DFT results

Compound  Space group  Theory  Remark  Formation energy from the elements [eV/atom]
rhombohedral HgSe₂Zr  R3̄m, No. 166  PET-OMAD-S (machine-learned potential)  -  -1.0
Ru2CuAl  Fm-3m  PET-OMat-S (machine-learned potential)  -  -0.1
tetragonal Br₅ClCs₂Rh  I4mm, No. 107  PBEsol  -  -1.2
BaCaSb2N2  P-4m2  r²SCAN+SOC  -  -0.4
tetragonal CaHfPt₂  P4/mmm, No. 123  mBEEF  -  -1.1
rhombohedral AlAu₃GaSb₅  R3m, No. 160  MS0  doubtful: it includes the strain energy of another functional's geometry  0.0
Mo6RhAg  Pm-3  optB86b-vdW  doubtful: it includes the strain energy of another functional's geometry  0.2
HfMnAuRh  F-43m  SCAN  doubtful: it includes the strain energy of another functional's geometry  -0.6
cubic AlCl₆Cs₂K  Fm3̄m, No. 225  LDA  -  -2.1
orthorhombic InPt₃  Cmmm, No. 65  rev-vdW-DF2  -  -0.3
orthorhombic AlAs₄Ga₄InP₂  C222, No. 21  r2SCAN  -  -0.5
tetragonal Mn₃RuSn₈  P422, No. 89  MS2  doubtful: it includes the strain energy of another functional's geometry  -0.2